First-principles data

With r2SCAN, we obtain for YZrNi8B2 in P6/mmm an interband ε2 (0.5 eV) of 95, an interband ε2 (0.75 eV) of 67, an interband ε2 (1 eV) of 46, an interband ε2 (1.25 eV) of 37, an interband ε2 (1.5 eV) of 33 and an interband ε2 (2 eV) of 24.

Calculations on tetragonal CoGa8Zr2 in P4/mmm with r2SCAN yield an interband ε2 (0.5 eV) of 60, an interband ε2 (0.75 eV) of 46, an interband ε2 (1 eV) of 37, an interband ε2 (1.25 eV) of 33, an interband ε2 (1.5 eV) of 24 and an interband ε2 (2 eV) of 23.

With r2SCAN, we obtain for tetragonal Ba2PdPt4Sn3 in P-4m2 an interband ε2 (3 eV) of 7.1 and an interband ε2 (5 eV) of 6.0.

Calculations on monoclinic Pt2Ru3 in C2/m with r2SCAN yield an interband ε2 (0.5 eV) of 216, an interband ε2 (0.75 eV) of 115, an interband ε2 (1 eV) of 75, an interband ε2 (1.25 eV) of 65, an interband ε2 (1.5 eV) of 64 and an interband ε2 (2 eV) of 42.

With r2SCAN, we obtain for CeScSi-type GeTbTi an interband ε2 (3 eV) of 11 and an interband ε2 (5 eV) of 8.7.

Calculations on monoclinic AsSn2Te3Y6 in C2/m with r²SCAN+rVV10 yield an interband ε2 (0.5 eV) of 2.1, an interband ε2 (0.75 eV) of 4.2, an interband ε2 (1 eV) of 7.4, an interband ε2 (1.25 eV) of 11, an interband ε2 (1.5 eV) of 12 and an interband ε2 (2 eV) of 10.

Calculations on LaNiPdGe2 in P4/nmm with r2SCAN yield an interband ε2 (3 eV) of 9.9 and an interband ε2 (5 eV) of 7.9.

Calculations on monoclinic Pd3Zn7 in C2/m with r2SCAN yield an interband ε2 (0.5 eV) of 70, an interband ε2 (0.75 eV) of 27, an interband ε2 (1 eV) of 16, an interband ε2 (1.25 eV) of 13, an interband ε2 (1.5 eV) of 8.9 and an interband ε2 (2 eV) of 5.6.

With r²SCAN+rVV10, we obtain for trigonal ordered W0.75Mo0.25Te0.5Se0.5S in P3m1 an interband ε2 (0.5 eV) of 0.02, an interband ε2 (0.75 eV) of 0.08, an interband ε2 (1 eV) of 0.96, an interband ε2 (1.25 eV) of 2.0, an interband ε2 (1.5 eV) of 3.7 and an interband ε2 (2 eV) of 7.8.

With r2SCAN, we obtain for tetragonal Ir2SrY2 in I4/mmm an interband ε2 (3 eV) of 11 and an interband ε2 (5 eV) of 8.4.

With r2SCAN, we obtain for Nb2CoSi2 in Immm an interband ε2 (3 eV) of 16 and an interband ε2 (5 eV) of 9.9.

With r2SCAN, we obtain for rhombohedral Ag6MgZn8 in R-3 an interband ε2 (3 eV) of 8.1 and an interband ε2 (5 eV) of 2.7.

With r2SCAN, we obtain for monoclinic Ca3Pt2Sn4 in C2/m an interband ε2 (0.5 eV) of 41, an interband ε2 (0.75 eV) of 39, an interband ε2 (1 eV) of 30, an interband ε2 (1.25 eV) of 25, an interband ε2 (1.5 eV) of 20 and an interband ε2 (2 eV) of 13.

Calculations on tetragonal CoNi2Pt in P4/mmm with r2SCAN yield an interband ε2 (0.5 eV) of 48, an interband ε2 (0.75 eV) of 38, an interband ε2 (1 eV) of 32, an interband ε2 (1.25 eV) of 34, an interband ε2 (1.5 eV) of 33 and an interband ε2 (2 eV) of 29.

Calculations on orthorhombic BaSe4Zr2 in Cmcm with r²SCAN+rVV10 yield an interband ε2 (3 eV) of 5.9 and an interband ε2 (5 eV) of 8.4.

Calculations on tetragonal Au2Si2Tb in I4/mmm with r2SCAN yield an interband ε2 (0.5 eV) of 5.5, an interband ε2 (0.75 eV) of 25, an interband ε2 (1 eV) of 28, an interband ε2 (1.25 eV) of 26, an interband ε2 (1.5 eV) of 22 and an interband ε2 (2 eV) of 16.

With r2SCAN, we obtain for hexagonal Pd2YZn3 in P6/mmm an interband ε2 (0.5 eV) of 55, an interband ε2 (0.75 eV) of 31, an interband ε2 (1 eV) of 27, an interband ε2 (1.25 eV) of 23, an interband ε2 (1.5 eV) of 13 and an interband ε2 (2 eV) of 7.8.

With r2SCAN, we obtain for tetragonal Ca2Ge3Pd4Zn in P-4m2 an interband ε2 (0.5 eV) of 70, an interband ε2 (0.75 eV) of 46, an interband ε2 (1 eV) of 31, an interband ε2 (1.25 eV) of 21, an interband ε2 (1.5 eV) of 19 and an interband ε2 (2 eV) of 10.

Calculations on BaPt3Al2 in P6/mmm with r2SCAN yield an interband ε2 (0.5 eV) of 46, an interband ε2 (0.75 eV) of 60, an interband ε2 (1 eV) of 33, an interband ε2 (1.25 eV) of 28, an interband ε2 (1.5 eV) of 18 and an interband ε2 (2 eV) of 10.

Calculations on tetragonal BCo2FeHf in P4/mmm with r2SCAN yield an interband ε2 (0.5 eV) of 13, an interband ε2 (0.75 eV) of 16, an interband ε2 (1 eV) of 27, an interband ε2 (1.25 eV) of 23, an interband ε2 (1.5 eV) of 18 and an interband ε2 (2 eV) of 20.

With r2SCAN, we obtain for Y2Ga2GeSi in Amm2 an interband ε2 (0.5 eV) of 43, an interband ε2 (0.75 eV) of 45, an interband ε2 (1 eV) of 31, an interband ε2 (1.25 eV) of 25, an interband ε2 (1.5 eV) of 26 and an interband ε2 (2 eV) of 26.

Calculations on monoclinic C6Nb5Ta in C2/m with r2SCAN yield an interband ε2 (0.5 eV) of 34, an interband ε2 (0.75 eV) of 30, an interband ε2 (1 eV) of 11, an interband ε2 (1.25 eV) of 8.2, an interband ε2 (1.5 eV) of 8.6 and an interband ε2 (2 eV) of 9.1.

With r2SCAN, we obtain for Pd12Ga3Sn in P4/mmm an interband ε2 (3 eV) of 13 and an interband ε2 (5 eV) of 5.3.

Calculations on tetragonal MnSb2Sr in P4/nmm with r²SCAN+rVV10 yield an interband ε2 (0.5 eV) of 2.5, an interband ε2 (0.75 eV) of 13, an interband ε2 (1 eV) of 7.4, an interband ε2 (1.25 eV) of 5.9, an interband ε2 (1.5 eV) of 5.8 and an interband ε2 (2 eV) of 7.2.